DFT results

| compound | symmetry | system | method | remark | surface energy [J/m²] |
|---|---|---|---|---|---|
| Mg3LaY2Ir3 | Amm2 | (010) surface, 18.8 Å film | DFT-PBEsol | - | 1.35 |
| LaRhSn2 | Cmcm | (001) surface, 6.9 Å film | DFT-r2SCAN | - | 1.00 |
| Au2Sn3(10-11) | R-3c | t_film = 5.9 Å | DFT-PBEsol | - | 0.46 |
| Sr2CaP4 | Fdd2 | (010) surface, 4.3 Å film | DFT-PBEsol | - | 0.60 |
| TaPd3(10-11) | P63/mmc | t_film = 13.2 Å | DFT-HSE06 | doubtful: it includes the strain energy of another functional's geometry | 2.08 |
| BaRhTeO6 | P312 | (11-20) surface, 10.5 Å film | DFT-r2SCAN | - | 1.01 |
| AgCdGaTe3(010) | Cm | t_film = 4.4 Å | DFT-HSE06 | - | 0.17 |
| Y6GaAs2(10-10) | P-62m | t_film = 20.3 Å | DFT-HSE06 | doubtful: it includes the strain energy of another functional's geometry | 0.63 |
| La3Bi2Se(10-10) | P-3m1 | t_film = 11.7 Å | DFT-HSE06 | doubtful: it includes the strain energy of another functional's geometry | 1.26 |
| Y4Zn3Sn(10-10) | R-3m | t_film = 7.3 Å | r2SCAN+rVV10 | - | 1.36 |
| ScAuZnIn(110) | F-43m | t_film = 7.0 Å | PET-OMat-S (machine-learned potential) | - | 0.81 |
| NaCdAs(001) | Pnma | t_film = 8.0 Å | DFT-HSE06 | doubtful: it includes the strain energy of another functional's geometry | 0.46 |
| Ba3GeO(001) | Pnma | t_film = 11.2 Å | DFT-PBEsol | - | 0.46 |
| CaMgAu2(110) | P4/mmm | t_film = 7.2 Å | DFT-HSE06 | doubtful: it includes the strain energy of another functional's geometry | 0.69 |
| Sc4CoPd2Zn | R-3m | (10-10) surface, 4.0 Å film | r2SCAN+rVV10 | - | 1.70 |
| Hf2Nb2C3(001) | C2/m | t_film = 5.3 Å | PET-OMat-S (machine-learned potential) | - | 2.01 |
| MoCr(110) | Fd-3m | t_film = 8.5 Å | DFT-r2SCAN | - | 3.08 |
| MgY3Ir2(101) | P4/mmm | t_film = 9.9 Å | DFT (LDA) | doubtful: it includes the strain energy of another functional's geometry | 1.75 |
| Mg4AgCu(100) | I422 | t_film = 13.0 Å | PET-OMat-S (machine-learned potential) | - | 0.89 |
| LaSe2(001) | P21/c | t_film = 8.4 Å | PET-OMat-S (machine-learned potential) | - | 0.58 |
| Sc5SeS5(010) | P-1 | t_film = 5.5 Å | r2SCAN+SOC | doubtful: it includes the strain energy of another functional's geometry | 1.64 |
| MgLaPt | P4/nmm | (100) surface, 8.4 Å film | DFT-HSE06 | doubtful: it includes the strain energy of another functional's geometry | 0.88 |
| Ga2AlAs3(10-10) | P31m | t_film = 12.0 Å | DFT-r2SCAN | - | 0.71 |
| TaRhSi | Pnma | (001) surface, 10.9 Å film | DFT (LDA) | doubtful: it includes the strain energy of another functional's geometry | 3.24 |
| Na2Li2PbSb2(10-11) | R-3m | t_film = 8.4 Å | PBEsol+D3(BJ) | doubtful: it includes the strain energy of another functional's geometry | 0.75 |
| Y5Sc4In4 | I4/m | (101) surface, 13.2 Å film | MACE-MPA-0 (machine-learned potential) | - | 1.11 |
| Pt2B | P63/mmc | (10-11) surface, 9.8 Å film | optPBE-vdW | doubtful: it includes the strain energy of another functional's geometry | 1.18 |
| Hf2ZrN | Pnna | (110) surface, 9.4 Å film | DFT-HSE06 | doubtful: it includes the strain energy of another functional's geometry | 2.27 |
| VPd2Cu(110) | P4/mmm | t_film = 3.8 Å | PBEsol+SOC | doubtful: it includes the strain energy of another functional's geometry | 2.15 |
| Ca2Zn2SiGe(11-20) | P-6m2 | t_film = 4.2 Å | r2SCAN+D3(BJ) | - | 1.26 |
| LaNiAu2(001) | Cmcm | t_film = 15.0 Å | r2SCAN+rVV10 | - | 1.51 |
| InCu3O2(110) | Cmce | t_film = 11.4 Å | DFT-r2SCAN | - | 0.61 |